DFT results

amorphous form of InGaZnO4, In atom (neighbours O at 2.07, 2.09, 2.19, 2.20 and 2.21 Å; nearest metal In at 3.23 Å; 2.36 Å from the defect) at an O vacancy (charge +2; the missing O was bonded to 1 In, 2 Ga and 1 Zn; nearest metals Ga at 2.3 Å, In at 2.4 Å, Ga at 2.5 Å, Ga at 2.8 Å and Zn at 2.9 Å) / DFT (r2SCAN) (remark: not checked against measurements; a learned potential made the glass; without the cell's charged background, about 0.2 eV higher per unit of positive charge; with the core hole its sign may differ) / initial-state indium 1s core-electron binding energy minus its mean value in the film without defects: 0.50 eV / In 1s BE shift (initial state only, same atom, defective minus pristine): 0.75 eV